Calculated properties

formula & case & method & remark & result \\
\hline
amorphous Si$_3$N$_4$ with surface densities of 4.3 NH$_2$ and 4.3 NH per nm² & (1-ethyl-1,4-cyclohexadiene)(ethylbenzene)ruthenium adsorbed on a full inhibitor layer of acetylacetone (enol) (bound by Hacac + NH2* → C5H7O2* + NH3; 3.4 per nm²), 1.16 nm² cell & transition-state theory on rev-vdW-DF2//r2SCAN+rVV10 & not checked against measurements; crowded by its periodic images; one patch of a glass that a learned potential made; the slab has a lower form; with estimated vibrations & Arrhenius activation energy of molecular desorption at 250 °C 0.72 eV; log10(k$_{des}$/s⁻¹) for molecular desorption at 150 °C 10.5; log10(k$_{des}$/s⁻¹) for molecular desorption at 250 °C 12.2 \\
native copper oxide modeled as Cu$_2$O(100) with 5.6 bridging OH nm⁻² & dicarbonyl(cyclopentadienyl)cobalt adsorbed, 1.43 nm² cell & transition-state theory on rev-vdW-DF2//r2SCAN+rVV10 & not checked against measurements & Arrhenius activation energy of molecular desorption at 250 °C 0.55 eV; log10(k$_{des}$/s⁻¹) for molecular desorption at 150 °C 10.6; log10(k$_{des}$/s⁻¹) for molecular desorption at 250 °C 11.9; log10(k$_{des}$/s⁻¹) for molecular desorption at 350 °C 12.7 \\
pristine TiN(100) & MoF6 adsorbed on a full inhibitor layer of butanal (bound by butanal → C4H7O* + ½ H2; 5.6 per nm²), less one molecule per cell,, 1.78 nm² cell & transition-state theory on r2SCAN+rVV10 & not checked against measurements; with estimated vibrations & Arrhenius activation energy of molecular desorption at 400 °C 4.10 eV; log₁₀ of the Arrhenius prefactor for desorption of the intact molecule, in s⁻¹, at 400 °C 17.8; log10(k$_{des}$/s⁻¹) for molecular desorption at 250 °C -21.8; log10(k$_{des}$/s⁻¹) for molecular desorption at 400 °C -13.0; log10(k$_{des}$/s⁻¹) for molecular desorption at 550 °C -7.4 \\
methyl-terminated amorphous SiO$_2$ with residual OH (2.8 Si-CH$_3$ and 1.4 OH per nm²), a model of SiOCH & p-toluidine adsorbed, 1.45 nm² cell & transition-state theory on optB88-vdW//r2SCAN+rVV10 & not checked against measurements; one patch of a glass that a learned potential made; the slab may have a lower form & Arrhenius activation energy of molecular desorption at 250 °C 1.16 eV; log10(k$_{des}$/s⁻¹) for molecular desorption at 150 °C 4.5; log10(k$_{des}$/s⁻¹) for molecular desorption at 250 °C 7.2; log10(k$_{des}$/s⁻¹) for molecular desorption at 350 °C 9.0; log10(k$_{des}$/s⁻¹) for molecular desorption at 450 °C 10.2 \\
amorphous Al$_2$O$_3$ (7.2 OH/nm²) after the reaction Mo(C$_6$H$_6$)$_2$ → Mo(C$_6$H$_6$)* + C$_6$H$_6$ & H2 adsorbed, 1.11 nm² cell & transition-state theory on HSE06-D3(BJ)//r2SCAN+rVV10 & not checked against measurements; one patch of a glass that a learned potential made; the precursor's own reaction is doubtful; the slab has a lower form & Arrhenius activation energy of molecular desorption at 250 °C 0.30 eV; log10(k$_{des}$/s⁻¹) for molecular desorption at 150 °C 12.0; log10(k$_{des}$/s⁻¹) for molecular desorption at 250 °C 12.7 \\
clean W(110) surface & tetrakis(dimethylamido)hafnium adsorbed on a full inhibitor layer of diethyl sulfide (bound by Et2S → C2H5S* + C2H5*; 2.7 per nm²), less one molecule per cell,, 1.48 nm² cell & transition-state theory on r2SCAN+rVV10 & not checked against measurements; with estimated vibrations & Arrhenius activation energy of molecular desorption at 250 °C 0.86 eV; log₁₀ of the Arrhenius prefactor for desorption of the intact molecule, in s⁻¹, at 250 °C 19.1; log10(k$_{des}$/s⁻¹) for molecular desorption at 150 °C 8.8; log10(k$_{des}$/s⁻¹) for molecular desorption at 250 °C 10.8; log10(k$_{des}$/s⁻¹) for molecular desorption at 350 °C 12.1 \\
Si(100)-(2×1), with one H on each dimer atom & bis(ethylcyclopentadienyl)ruthenium adsorbed on a full inhibitor layer of butylphosphonic acid (bound by BuPO3H2 + H* → PC4H10O3* + H2; 5.1 per nm²), less one molecule per cell,, 1.18 nm² cell & transition-state theory on rev-vdW-DF2//r2SCAN+rVV10 & not checked against measurements; with estimated vibrations & Arrhenius activation energy of molecular desorption at 250 °C 0.56 eV; log10(k$_{des}$/s⁻¹) for molecular desorption at 150 °C 11.6; log10(k$_{des}$/s⁻¹) for molecular desorption at 250 °C 12.9 \\
clean Ru(0001) surface & bis(cyclopentadienyl)ruthenium adsorbed on a full inhibitor layer of aniline (bound by aniline → C6H6N* + ½ H2; 1.9 per nm²), 1.57 nm² cell & transition-state theory on r2SCAN+rVV10 & not checked against measurements; with estimated vibrations & Arrhenius activation energy of molecular desorption at 250 °C 0.82 eV; log₁₀ of the Arrhenius prefactor for desorption of the intact molecule, in s⁻¹, at 250 °C 16.3; log10(k$_{des}$/s⁻¹) for molecular desorption at 150 °C 6.5; log10(k$_{des}$/s⁻¹) for molecular desorption at 250 °C 8.4; log10(k$_{des}$/s⁻¹) for molecular desorption at 350 °C 9.6 \\
amorphous HfO2 with 6.7 OH per nm² & tetrakis(tert-butoxo)hafnium adsorbed on a full inhibitor layer of acetylacetone (enol) (bound by Hacac + OH* → C5H7O2* + H2O; 3.3 per nm²), 1.19 nm² cell & transition-state theory on ωB97M-V//r2SCAN+rVV10 & not checked against measurements; crowded by its periodic images; one patch of a glass that a learned potential made; with estimated vibrations & Arrhenius activation energy of molecular desorption at 250 °C 1.08 eV; log10(k$_{des}$/s⁻¹) for molecular desorption at 150 °C 8.0; log10(k$_{des}$/s⁻¹) for molecular desorption at 250 °C 10.4; log10(k$_{des}$/s⁻¹) for molecular desorption at 350 °C 12.1 \\
clean Cu(111) surface & H2O adsorbed on a full inhibitor layer of ethanethiol (bound by EtSH → C2H5S* + ½ H2; 6.1 per nm²), 1.48 nm² cell & transition-state theory on r2SCAN+rVV10 & this method missed its lab check on layers' densities and losses & Arrhenius activation energy of molecular desorption at 250 °C 0.03 eV; log₁₀ of the Arrhenius prefactor for desorption of the intact molecule, in s⁻¹, at 250 °C 13.2; log10(k$_{des}$/s⁻¹) for molecular desorption at 150 °C 12.8; log10(k$_{des}$/s⁻¹) for molecular desorption at 250 °C 12.9; log10(k$_{des}$/s⁻¹) for molecular desorption at 350 °C 12.9; log10(k$_{des}$/s⁻¹) for molecular desorption at 450 °C 12.9 \\
amorphous WO3 with 4.1 OH per nm² (a model of tungsten's native oxide) & MoCl5 adsorbed on a full inhibitor layer of bis(dimethylamino)dimethylsilane (bound by SiMe2(NMe2)2 + 2 H* → SiC4H13N* + C2H7N; 2.0 per nm²), less one molecule per cell,, 1.46 nm² cell & transition-state theory on HSE06-D3(BJ)//r2SCAN+rVV10 & not checked against measurements; one patch of a glass that a learned potential made; with estimated vibrations & Arrhenius activation energy of molecular desorption at 400 °C 1.76 eV; log10(k$_{des}$/s⁻¹) for molecular desorption at 250 °C 0.3; log10(k$_{des}$/s⁻¹) for molecular desorption at 400 °C 4.1; log10(k$_{des}$/s⁻¹) for molecular desorption at 550 °C 6.5 \\
clean Mo(110) surface & Mo(C6H6)2 adsorbed on a full inhibitor layer of (dimethylamino)trimethylsilane (bound by SiMe3(NMe2) → SiC5H14N* + ½ H2; 2.0 per nm²), less one molecule per cell,, 1.54 nm² cell & transition-state theory on optB88-vdW//r2SCAN+rVV10 & not checked against measurements; a structure isn't fully relaxed; with estimated vibrations & Arrhenius activation energy of molecular desorption at 250 °C 2.95 eV; log10(k$_{des}$/s⁻¹) for molecular desorption at 150 °C -17.4; log10(k$_{des}$/s⁻¹) for molecular desorption at 250 °C -10.7; log10(k$_{des}$/s⁻¹) for molecular desorption at 350 °C -6.1 \\
p(2×2) asymmetric-dimer structure of clean Si$_{0.5}$Ge$_{0.5}$(100) & SiHCl3 adsorbed, 1.22 nm² cell & transition-state theory on r2SCAN+rVV10 & not checked against measurements; one random arrangement of the alloy & Arrhenius activation energy of molecular desorption at 250 °C 0.34 eV; log₁₀ of the Arrhenius prefactor for desorption of the intact molecule, in s⁻¹, at 250 °C 16.0; log10(k$_{des}$/s⁻¹) for molecular desorption at 150 °C 11.9; log10(k$_{des}$/s⁻¹) for molecular desorption at 250 °C 12.7 \\